DFT results

| compound | space group | functional | result |
|---|---|---|---|
| Ca2LaBiO6 | R-3 | HSE | formation energy per atom -2.4 eV per atom |
| BaInAlO<sub>4</sub> | I4mm, No. 107 | SevenNet-l3i5 (machine-learned potential) | lowest optical phonon frequency at Γ (imaginary shown as negative) -138.9 cm^-1 |